Compound & System & Method & Remark & ΔE_f (charge 0) [eV] & ΔE_f (charge -1) [eV] \\
\hline
an interstitial O2 molecule in amorphous In-Ga-Zn oxide (In:Ga:Zn = 1:1:2) & at a site beside a void where it rests at charge 0 as a triplet O2 molecule, with O bonded to no metal, and O bonded to no metal, Fermi level at the conduction band minimum, against O2 gas & HSE06 hybrid DFT & a learned potential made the glass; not checked against measurements, and a related check on crystals missed; without dispersion; one site in one model & 0.94 & 0.30 \\